Computed values

| Crystal | Space group | Theory | Result |
|---|---|---|---|
| Ga2InNi9 | P4/mmm | r2SCAN | plasma frequency 3.80 eV; rms Fermi velocity 3.41 ×10⁵ m/s; resistivity times mean free path 13.6 ×10⁻¹⁶ Ω m²; lowest plasma frequency 3.43 eV; highest plasma frequency 3.97 eV; resistivity times mean free path along best axis 12.5 ×10⁻¹⁶ Ω m² |
| C5H11IN2OS | P-1 | r2SCAN+rVV10 | electron density of states mass 6.8 m_e; effective density of conduction states at 300 K 4.5e+20 per cm³; distance to the next conduction band 0.19 eV; hole mass 7.6 m_e; hole density of states mass 8.2 m_e; effective density of valence states at 300 K 5.9e+20 per cm³ |
| Sc6NiBr10 | P-1 | r2SCAN+rVV10 | energy of formation -1.7 eV per atom |
| MnGa2WO8 | Cmmm | r2SCAN+U | gap slope with pressure 9.0 meV/GPa; calculated gap slope with log volume -1.76 eV; calculated least direct gap slope with log volume -1.76 eV; log moment slope with log volume 0.43; hydrostatic bulk modulus 194 GPa |
| Zn(HSeO3)2 | P21/c | r2SCAN | quadrupole coupling size (H) 0.177 MHz; highest NQR line (H) 0.140 MHz; field gradient Vzz (Se) -39.0 ×10²¹ V/m²; field gradient's asymmetry (Se) 0.45 |
| Zn5Rh6Zr | Cmmm | r2SCAN | nearest neighbours (Rh–Zn) 2.57 Å; nearest neighbours (Zr–Rh) 2.67 Å |
| LiZnF4 | P21/c | r2SCAN | mean Bader basin volume (Li) 3.0 Å³; mean Bader basin volume (Zn) 7.4 Å³; mean Bader basin volume (F) 13.4 Å³ |
| RuSnSbO6 | P4_2nm | r2SCAN | bulk modulus 223 GPa |
| LaPdZn | P63/mmc | r2SCAN | electrons per atom (filled shells, Zn 3d) 9.9; band centre from the Fermi level (filled shells, Zn 3d) -7.42 eV |
| SnP7 | P21/c | r2SCAN shifted to the HSE06 gap | calculated onset above band gap 0.58 eV; onset of direct absorption at 10 per μm 1.84 eV; direct absorption at 589 nm 14 per μm; efficiency of an ideal solar cell 0.5 μm thick by direct absorption 18.4 % |
| BeAg3F5 | I4/mcm | r2SCAN | hole mass (in the ab plane) 1.9 m_e |
| Ga2MnBr6Cl2 | C2/m | r2SCAN+U+rVV10 shifted to the HSE06 gap | refractive index at 589 nm (along b) 1.86; refractive index at 589 nm (at 25° from a) 1.87; refractive index at 589 nm (at 22° from c) 1.93 |
| SrNa2P4O12 | P4/nbm | r2SCAN | elastic constant (C11) 119 GPa; elastic constant (C12) 42.7 GPa; elastic constant (C13) 37.5 GPa; elastic constant (C33) 92.0 GPa; elastic constant (C44) 38.4 GPa; elastic constant (C66) 50.3 GPa |
| Al6ZnMg | Amm2 | r2SCAN | elastic constant (C11) 118 GPa; elastic constant (C12) 63.8 GPa; elastic constant (C13) 66.3 GPa; elastic constant (C22) 119 GPa; elastic constant (C23) 55.4 GPa; elastic constant (C33) 118 GPa |
| InBi3S6 | P2_1/m | r2SCAN+rVV10 | energy above hull 29 meV/atom; cohesive energy 3.38 eV/atom; density 6.31 g/cm³; formation energy with spin-orbit coupling -0.422 eV/atom |
| Mg2TlCs3Br8 | P-3m1 | r2SCAN+rVV10 | calculated least direct gap 4.55 eV; calculated band gap with spin-orbit coupling 4.02 eV |